{"formula": "CuCd₂AlTe₄", "sg": "I4̄2m, tetragonal", "xc": "GAM", "remark": "without LO-TO splitting", "highest zone-center phonon frequency [cm-1]": 264}
{"formula": "Cd₄SnS₄Te", "sg": "R3m, rhombohedral", "xc": "MACE-MPA-0 (machine-learned potential)", "remark": "without LO-TO splitting", "highest zone-center phonon frequency [cm-1]": 235}
{"formula": "Au₂Cu₂O₃", "sg": "I4₁/amd, tetragonal", "xc": "MACE-MPA-0 (machine-learned potential)", "remark": "without LO-TO splitting", "highest zone-center phonon frequency [cm-1]": 515}
{"formula": "Co2NiRuAl4", "sg": "Pmm2", "xc": "r2SCAN", "remark": "without LO-TO splitting", "highest zone-center phonon frequency [cm-1]": 416}